Computed values

Crystal & Symmetry & System & Theory & Remark & Result \\
\hline
vacancy-compensated Cd-doped ZrO$_{2}$ (monoclinic, P21/c) with 6.25% Cd on cation sites and 3.12% vacancies on O sites & - & cell and ions relaxed to zero stress, single Zr$_{30}$Cd$_{2}$O$_{62}$ SQS cell & GGA-PBEsol & not checked against measurements & ΔE relative to the polar Pca2_1 phase -42.7 meV per formula unit \\
antipolar o-HfO$_{2}$ (011) film (Pbca, freestanding, 3 cation layers thick) & - & indices in the a, b, c = 10.0, 5.2, 5.0 Å setting, adsorbate-free & HSE06 on r²SCAN+rVV10 geometries & not checked against measurements & parent bulk phase energy with the monoclinic (P21/c) bulk set to zero 57.8 meV per cation \\
thermal ALD of Mo on Mo(110) from MoF5, then SiH(CH3)3 & - & doses: 10 Pa for 2 s then 100 Pa for 10 s, with 5 s purges & a mean-field microkinetic model on rev-vdW-DF2 (worse than guessing on published processes) & this model missed its lab check; saturation is unsure, as dense layers rebuild the surface; no growth of Mo, with solid C favoured; that may be false, as this functional puts deposition too far uphill & net Mo gain per ALD cycle at a substrate temperature of 200 °C 0.00 atoms/nm²; net Mo gain per ALD cycle at a substrate temperature of 300 °C 0.00 atoms/nm²; net Mo gain per ALD cycle at a substrate temperature of 400 °C 0.00 atoms/nm² \\
reaction MoO2Cl2* + SiCl3* → MoO2Cl* + SiCl4* on Si-terminated hexagonal MoSi2(10-11) & - & - & RPBE//rev-vdW-DF2 & this method puts whole depositions too far uphill & ΔE$_{r}$ (each adsorbed species calculated separately) -0.16 eV \\
partially F-terminated AlN(0001) (three F to every four top Al atoms) & - & surface Al atom (bonded to 3 N, and to Cl of the adsorbate; 1.7 Å below the adsorbate-free surface's top heavy atom) beside reacted AlCl3 (split into AlCl2 (on Al and F) and Cl (on Al)), adsorption density 1.00 nm⁻² & HSE06 ΔSCF on r²SCAN+rVV10 geometries & its lab check passed, but had no case like this; the slab has an unscreened polarization field; the slab's own field lowers the top's lines by roughly 0.55 eV against the substrate's; other products may be lower & Al 2p3/2 binding energy shift relative to the substrate peak -0.15 eV \\
Ta(HCl)(NH$_{2}$)Cl$_{3}$ adsorbed on the N termination of epsilon-TaN(10-11) & - & - & rev-vdW-DF2 & this method missed its lab check & formation energy taking Ta(s), HCl(g), NH$_{3}$(g) and H$_{2}$(g) as the reference states -7.28 eV \\
Si & - & - & PBEsol (partly with r²SCAN force constants) + 3- and 4-phonon and isotope scattering & not checked against measurements & ⟨τ$_{ph}$⁻¹⟩ (1 THz, 300 K) 1.1 ns⁻¹; ⟨τ$_{ph}$⁻¹⟩ (1.5 THz, 300 K) 2.8 ns⁻¹; ⟨τ$_{ph}$⁻¹⟩ (2 THz, 300 K) 6.3 ns⁻¹; ⟨τ$_{ph}$⁻¹⟩ (3 THz, 300 K) 21 ns⁻¹; ⟨τ$_{ph}$⁻¹⟩ (4 THz, 300 K) 66 ns⁻¹; ⟨τ$_{ph}$⁻¹⟩ (6 THz, 300 K) 83 ns⁻¹ \\
neutral Al atom interacting with a neutral Rh atom in vacuum & - & pair potential normalized to the Coulomb repulsion of the bare nuclei, lowest electronic state obtained & scalar-relativistic r²SCAN & not checked against measurements & screening function φ(1.8 Å) -0.000352; screening function φ(2 Å) -0.000679 \\
ZnO & - & complex of N replacing O and an O vacancy defect, charge 0, spin 1/2, about Cs symmetry, nucleus: O with 4 Zn at 1.97 to 1.99 Å, 3.78 Å from the atom with the most spin & HSE06 hybrid DFT & this charge is never the stable one & a$_{iso}$(¹⁷O) -20.5 MHz; uniaxial hyperfine constant b of the oxygen-17 nucleus (A∥ = a + 2b) -4.17 MHz; ¹⁷O NQCC -0.63 MHz; asymmetry parameter η 0.37; spin density integrated over the atom's Voronoi cell 0.027 electrons; net s-electron spin within the atom's projector augmented-wave sphere 0.002 electrons \\
Al on B's site in free-standing monolayer h-BN & - & - & r²SCAN+rVV10 & such values missed their lab check & (0/1−) defect level above the top of the valence band 4.06 eV; (0/-1) charge transition level relative to the vacuum level -1.98 eV \\
an isolated pair of neutral P and Ar atoms & - & lowest electronic state found, relative to the separate atoms & scalar-relativistic ωB97M-V & not checked against measurements & two-body interaction energy at 1.6 Å separation 7.141 eV; two-body interaction energy at 1.8 Å separation 3.775 eV; two-body interaction energy at 2 Å separation 2.357 eV; two-body interaction energy at 2.2 Å separation 1.765 eV; two-body interaction energy at 2.4 Å separation 1.192 eV; two-body interaction energy at 2.6 Å separation 0.647 eV \\
tetragonal Nb$_{5}$Sr$_{2}$O$_{9}$ & P4/mmm, tetragonal & crystal structure from r2SCAN & PBEsol + Boltzmann transport with a constant mean free path & the same calculation in r2SCAN missed its lab check; so anisotropic that a polycrystal's value can lie far from the mean & Hall carrier density at 295 K from the absolute value of the average Hall coefficient 1.75 ×10²² cm⁻³; Hall-effect mobility at 295 K per nm of carrier mean free path 1.28 cm2/V·s \\
wurtzite GaN with Sr on 25% of the cation sites and Hf on 25% of the cation sites & - & stress-free, one quasi-random Ga24Sr12Hf12N48 cell & r2SCAN meta-GGA & not checked against measurements & a 3.497 Å; c-axis lattice constant 5.425 Å \\
third transition state (TS3) in the mechanism by which HF breaks the Si–O bond of Si(OSiH$_{3}$)$_{3}$-OH (a cluster representing SiO$_{2}$) in water & - & 3 further explicit waters, etchant at 1 mol/L, associative path; at this point: Si-O breaks & B3LYP-D4/C-PCM & - & Si–O distance to the leaving group 2.165 Å; magnitude of the unstable-mode frequency 73 1/cm \\
gas-phase dissociative ionization e⁻ + CuCl(NMe3) → CuCl⁺ + NMe3 + 2 e⁻ & - & - & PBE0-D3(BJ)//ωB97X-D3(BJ) & not checked against measurements & thermochemical reaction threshold ΔE(0 K) 11.80 eV \\
gas-phase reaction [Ge(OMe)2]2 → 2 Ge(OMe)2 & - & - & r²SCAN-D4//PBE0-D3(BJ) & not checked against measurements & dissociation enthalpy ΔH at 298 K 103.3 kJ mol⁻¹ \\
reaction Ru(PhEt)(chd)* → Ru(cyclo[C(CHCH3)CHCHCHCHCH])(chd)* + H* on Ru(0001) precovered with 5.0 O per nm² & - & 1.59 nm² cell, PhEt: ethylbenzene, chd: 1,3-cyclohexadiene & harmonic transition-state theory on rev-vdW-DF2 & this method missed its lab check on clean surfaces' barriers; may be too fast, as any rise to the separated fragments isn't counted & log10(k$_{1}$/s⁻¹), forward step, T = 200 °C 9.5; log10(k$_{1}$/s⁻¹), forward step, T = 300 °C 10.1; log10(k$_{1}$/s⁻¹), forward step, T = 400 °C 10.5 \\
gas-phase reaction Sb(NMe2)3 → SbH(NMe2)2 + MeN=CH2 & - & - & r²SCAN-D4//PBE0-D3(BJ) & not checked against measurements & Δ‡H at 298 K (one step) 203.5 kJ mol⁻¹ \\
amorphous SiO$_{2}$ film surface with an areal OH density of 4.1/nm² & - & bis(ethylcyclopentadienyl)ruthenium adsorbed on a full inhibitor layer of butyltrihydroxysilane (bound by Si(nBu)(OH)3 + H* → SiC4H11O2* + H2O; 2.8 per nm²), less one molecule per cell,, supercell area 1.45 nm², p$_{gas}$ = 10 Pa & transition-state theory on HSE06-D3(BJ)//r²SCAN+rVV10 & not checked against measurements; one patch of a glass that a learned potential made; the slab has a lower form; with estimated vibrations & log10 θ$_{eq}$ of the intact molecule at 250 °C, neglecting reactions -4.5 \\
monoclinic ZrO$_{2}$ & - & complex of N replacing O and an O vacancy defect, q = +1, 3-fold and 4-fold coordinated O sites, host O–Zr bond lengths 2.05–2.16 Å and 2.15–2.27 Å, respectively & r2SCAN meta-GGA & - & 2-atom average of the Zr net atomic charge (Bader) at 1.9 Å from the defect center 2.56 e; 2-atom average of the O net atomic charge (Bader) at 2.7 Å from the defect center -1.33 e; net atomic charge from Bader analysis for one Zr atom 2.7 Å from the center of the defect 2.64 e; 3-atom average of the O net atomic charge (Bader) at 2.9 Å from the defect center -1.34 e; 2-atom average of the O net atomic charge (Bader) at 3.0 Å from the defect center -1.33 e; net atomic charge from Bader analysis for one Zr atom 3.2 Å from the center of the defect 2.63 e \\
bare α-Al$_{2}$O$_{3}$ (0001) substrate & - & surface O atom (bonded to H and 3 Al; 0.1 Å below the adsorbate-free surface's top heavy atom) beside reacted HI (split into I (on Al) and H (on O)), adsorption density 0.73 nm⁻² & r²SCAN on r²SCAN+rVV10 geometries & other products may be lower & Bader atomic charge q(O) in the electronic ground state -1.53 e; final-state Bader charge of O, including the core-hole charge -0.97 e \\
TiN(111) with θ(O) = 1 at the next N sites and θ(H) = 1/3 on top of the O & - & reaction RuCp2 → C10H9Ru* + H* (by C-H scission; RuCp2 = bis(cyclopentadienyl)ruthenium), 0.93 nm² periodic slab model & r²SCAN+rVV10 & this method missed its lab check on barriers; a structure isn't fully relaxed & energy barrier with respect to the adsorbed state 3.69 eV; saddle-point energy relative to the isolated reactants 2.73 eV \\
aqueous cleavage of the Si-H bond of Si(OSiH3)3-H (a cluster model of silicon's native oxide) by F⁻ & - & 3 additional explicit water molecules, 1 M etchant, associative mechanism & ωB97M-V/SMD//B3LYP-D4 & this method missed its lab check & effective activation Gibbs energy at 25 °C (maximum rise above the lowest preceding minimum, reactants included) 78.9 kJ mol⁻¹; log10(k$_{Eyring}$/s⁻¹) per bond at 25 °C with 1 mol/L etchant -1.0; common logarithm of the per-bond second-order rate constant k$_{2}$ in L mol⁻¹ s⁻¹ (Eyring theory, 25 °C, infinite dilution) -1.0 \\
a-InGaZnO$_{4}$ & - & O atom (bonded to 1 In, 1 Ga and 1 Zn; 3.39 Å from the defect) at an O vacancy holding one H (charge -1; as H on metal; the missing O was bonded to 3 In and 1 Ga; nearest metals Ga at 1.5 Å, Zn at 1.9 Å, Ga at 2.2 Å, Zn at 3.2 Å and Ga at 3.3 Å) & r2SCAN meta-GGA & such values missed their lab check; a learned potential made the glass; metals trap two of the electrons, and in HSE06 such forms are almost never as stable as charge +1 & C_Q(¹⁷O) 4.19 MHz; electric field gradient asymmetry parameter 0.66 \\